Crystal  System  Method  Remark  ΔE_r to the product at the lowest-energy site found [eV]
otherwise clean 1 ML Ge/Si(001)-(2×1)  reaction Si2H5* → SiH2* + SiH3* (decomposition of an adsorbed fragment; the group's SiH3 moves to a surface Ge atom that is three or more bonds from its site, and its Si atom bonds to a surface Ge atom that is two bonds from its site) at the two atoms of one dimer (Ge-Si2H5 and Ge-H), surface supercell of 2.36 nm²  rev-vdW-DF2//r²SCAN+rVV10  not checked against measurements; the reference surface relaxed to a lower form  -0.30